Computed values

Nd2InNO3 (I4mm)
functional: GGA-PBEsol
magnetic moment per atom: 0.86 μB per atom

Cd8Al (I4/mmm)
functional: mBEEF
density of states within about 0.2 eV of the Fermi energy: 0.314 states/eV per atom

Mo3VSe4Te4 (Pm)
functional: OFR2
calculated band gap: 0.00 eV

YbFeIn2 (Cmcm)
functional: GGA-PBEsol
density of states within about 0.2 eV of the Fermi energy: 1.656 states/eV per atom
spin polarization near the Fermi level: -55.12 %
highest spin magnetic moment among all atomic sites: 2.088 μ_B

Co2NiCu2Al5 (Cm)
functional: MACE-MPA-0 (machine-learned potential)
enthalpy of formation: -0.39 eV atom⁻¹

C6H3F3 (C2/c), at 1 GPa
functional: HSE06+BSE
binding energy of the lowest zero-momentum exciton: 2.539 eV
spectral position of the lowest-energy bright exciton: 3.847 eV
refractive index n at 589 nm with electron-hole interaction: 1.761

C6H14Se5 (C2), at 3 GPa
functional: HSE06+D3
calculated density: 2.955 g/cm3
nearest-neighbor distance averaged over all atoms: 1.258 Å
mean distance between the Se site and its first-shell neighbors: 1.472 Å

BaB2GeO6 (R-3)
functional: GGA-PBEsol
wavenumber of the lowest-lying optical phonon at the Brillouin zone centre (negative if imaginary): 101.2 cm⁻¹

CoSi4O10 (P4/ncc)
functional: DD-r2SCANH
magnetic moment per atom: 0.20 μB per atom

RbTaBr6 (R-3m), on the lattice of RbTaCl6
functional: HSE06
CBM effective mass: 1.10 m_0

K2SnAs2 (Ibam)
functional: mBJ
CBM effective mass: 1.41 m_0

BaMg4GeSi2 (P4/mmm)
functional: BEEF-vdW
density of states within about 0.2 eV of the Fermi energy: 0.146 states/eV per atom